When Zn$_{4}$SeO$_{3}$ [P-43m, cubic] is calculated with PET-MAD-S 1.6 (machine-learned potential), the mixing energy relative to ZnSe and ZnO in the F-43m structure is 151.7 meV per atom.